| Formula | Space group | System | Functional | Result |
|---|---|---|---|---|
| Zr$_4$NiGa | P4/mcc | external pressure of 6 GPa | rev-vdW-DF2 | density of states within about 0.4 eV of the Fermi level 1.191 states/eV per atom |
| SrAgAl$_3$Ga$_3$ | P4mm | - | HSE06 hybrid DFT | calculated band gap 0.00 eV |